Calculations on hydrogen in an interstitial position in ZB gallium arsenide (N_defect = 1e20 cm^-3, charge state +1, free-carrier scattering omitted) with r2SCAN + T-matrix and Boltzmann transport (remark: this method missed its lab check on dopants that give free carriers; the defect's scattering is probably a little low; rough, as an atom is too loosely held to be harmonic) yield a mean phonon relaxation rate due to defect scattering at 0.5 THz of 0.046 ns⁻¹, a mean phonon relaxation rate due to defect scattering at 1 THz of 1.2 ns⁻¹, a mean phonon relaxation rate due to defect scattering at 1.5 THz of 22 ns⁻¹, a mean phonon relaxation rate due to defect scattering at 2 THz of 55 ns⁻¹, a mean phonon relaxation rate due to defect scattering at 3 THz of 25 ns⁻¹ and a mean phonon relaxation rate due to defect scattering at 4 THz of 4.1 ns⁻¹.
Calculations on initially clean TiN(100) with 8.4 nm⁻² of N replaced, each by 2 O (0.71 nm² surface cell) with r2SCAN+rVV10 (remark: a rebuilt layer, which a real surface needn't reach) yield an avg. Bader partial charge prior to modification, surface Ti binding 1 added O of 1.78 e, a q_Ti from Bader analysis, averaged over surface Ti with 1 bonded added O, after modification of 1.91 e, a starting mean length of the surviving Ti–N back bonds at surface Ti to which 1 added O will be bonded of 2.110 Å and an average length of the unbroken Ti–N back bonds after surface modification, for surface Ti atoms with 1 added O attached of 2.110 Å.
With r2SCAN, we obtain for an added Ni atom in a-SiN:H (H content 20 at.%) (energetically preferred site of each cell, arithmetic mean over cells) (remark: not checked against measurements; the glass is a bond-switching model; the guest binds to a flaw of the glass in some cells; charge or spin leaves the guest in some cells; inside a band) an ε(2+/3+) − Ev of -0.65 eV.
With DD-PBE0, we obtain for interstitial H in amorphous In-Ga-Zn oxide (In:Ga:Zn = 1:1:2) (mean over sites) (remark: a learned potential made the glass; not checked against measurements; some of its traps are shallow in r2SCAN, and may ionise in a larger cell) an energy of a hydroxyl with two nearby trapped electrons relative to the hydride in charge state -1 of -0.38 eV.
Calculations on the twin boundary on (301) in MnP-type NiSi with PBEsol (remark: not checked against measurements) yield a γGB of 0.727 J m⁻².
With ωB97M-V//ωB97X-D3(BJ), we obtain for the gas-phase dissociative ionization e⁻ + WF5(SMe) → WF5⁺ + SMe + 2 e⁻ (remark: not checked against measurements) a thermochemical threshold at 0 K of 11.31 eV.
With PBEsol (partly with r2SCAN force constants) + T-matrix and Boltzmann transport, we obtain for aluminum in an interstitial position in alpha-gallium nitride (N_defect = 1e20 cm^-3, charge state +3, free-carrier scattering omitted) (remark: the same calculation in r2SCAN missed its lab check on dopants that give free carriers; the defect's scattering is probably a little low) a ⟨τph-def⁻¹⟩ at 1 THz (IFC perturbation only) of 0.31 ns⁻¹, a ⟨τph-def⁻¹⟩ at 1.5 THz (IFC perturbation only) of 1.9 ns⁻¹, a ⟨τph-def⁻¹⟩ at 2 THz (IFC perturbation only) of 8.6 ns⁻¹, a ⟨τph-def⁻¹⟩ at 3 THz (IFC perturbation only) of 110 ns⁻¹, a ⟨τph-def⁻¹⟩ at 4 THz (IFC perturbation only) of 140 ns⁻¹ and a ⟨τph-def⁻¹⟩ at 6 THz (IFC perturbation only) of 140 ns⁻¹.
With LAK on r2SCAN geometries, we obtain for a Ga atom (bonded to 5 O at 1.89 to 2.01 Å) in a-InGaZnO (In:Ga:Zn = 1:4:1) (melt-quench model no. 2, without defects) (remark: such values missed their lab check; a learned potential made the glass) a C_Q (e²qQ/h) of ⁷¹Ga of -18.0 MHz.